According to HSE06 hybrid DFT, hydrogen in an interstitial position (H(i)) in Cs3Y(PO4)2 in P21 has a (+/−) level relative to the valence band maximum of 4.30 eV and a (+/−) level's depth below the conduction band minimum of 1.96 eV.